Computed values

crystal & system & functional & Wiberg bond index between Cr and the ring N of the ligand & smallest WBI between Cr and a coordinated water molecule & largest Cr–O(water) Wiberg bond index \\
\hline
[Cr(C3H4N2)2(H2O)4]³⁺(aq) & octahedral, quartet, ligand bound by 2 ring N, protonated at ring N ×2; ligand, in any protonation state: pyrazole & ωB97M-V/SMD//B3LYP-D4 with no outer waters & 0.45 & 0.31 & 0.36 \\